Computed values

[PBE] zinc-blende MgS: E_f = -1.43 eV/atom; vs experiment: MgS (rocksalt, Fm-3m): formation enthalpy -1.799 eV/atom (298 K)
[PBE] ZrTi2Nb [Fm-3m, no. 225]: E_f = 0.10 eV/atom